{"formula": "YIn6", "case": "(100) film, about 10 Å thick, with Zn for the outermost In", "xc": "GGA-PBEsol", "mean density of states in a window of roughly ±0.2 eV centred on EF [states/eV per atom]": 0.660}
{"formula": "orthorhombic WNi2", "sg": "No. 71", "xc": "HSE", "mean density of states in a window of roughly ±0.4 eV centred on EF [states/eV per atom]": 0.409}
{"formula": "α-TeO2", "case": "substitutional phosphorus on the oxygen site (P_O), dopant: P, 6.25%", "xc": "HSE", "calculated maximum gap around the Fermi energy [eV]": 1.188, "calculated E_gap (HOMO-LUMO) [eV]": 1.118, "net magnetic moment of the simulation cell (spin only) [μB]": 1, "max. atomic spin moment ms [μB]": 0.499, "expt.": "undoped TeO2 (α, P41212): optical gap = 3.75 eV"}
{"formula": "orthorhombic LaZn2GaGe (010) surface", "sg": "No. 44", "case": "film thickness 4.3 Å", "xc": "SevenNet-l3i5 (machine-learned potential)", "surface energy [J m⁻²]": 0.65}
{"formula": "CoNi3", "sg": "P4/mmm", "xc": "PET-OMat-S (machine-learned potential)", "formation energy [eV per atom]": -0.01}
{"formula": "orthorhombic NbVMo2B4", "sg": "No. 38", "case": "substitutional aluminum on the boron site (Al_B) (site 1 of 3), on 1 of 12 sublattice sites", "xc": "r2SCAN+SOC", "mean density of states in a window of roughly ±0.4 eV centred on EF [states/eV per atom]": 0.415}
{"formula": "Cs3MnO3", "sg": "P1", "case": "Rb substituting for Cs (5-fold site), 1 in 12", "xc": "HISS", "calculated maximum gap around the Fermi energy [eV]": 3.872, "calculated E_gap (HOMO-LUMO) [eV]": 3.872, "net magnetic moment of the simulation cell (spin only) [μB]": 0.000, "max. atomic spin moment ms [μB]": 3.324}
{"formula": "monoclinic LiP (010) surface", "sg": "No. 14", "case": "film thickness 9.8 Å", "xc": "r2SCAN+rVV10", "surface energy [J m⁻²]": 0.89}